We ran rev-vdW-DF2 on CH adsorbed on the Si-terminated Mo3Si(110) surface pre-covered by 11.8 N nm⁻² (supercell area of 1.35 nm²) (remark: this method missed its lab check on clean surfaces; the surface itself rearranges; the layer rearranges into a higher form than its reference, and a lower one may exist; the layer has a lower arrangement that the search missed; may include a further rebuilding of the surface) and found that its E_f (vs. CH4(g), H2(g)) is 0.79 eV and its coverage-induced change in adsorption energy from the clean surface (positive if weaker) is -0.50 eV.
When Li migration by the vacancy mechanism in RuTi [Pm-3m] (on Ti's site, paired with a vacancy of Ti) is calculated with r2SCAN meta-GGA, the Q_B(Li, TS) from Bader charge analysis is 0.84 e, the Li magnetic moment at the saddle point is 0 μB, the transition-state relaxation volume is -3.5 Å^3, the nearest lithium-ruthenium distance at the transition state is 2.68 angstrom and the nearest lithium-titanium distance at the transition state is 2.97 angstrom.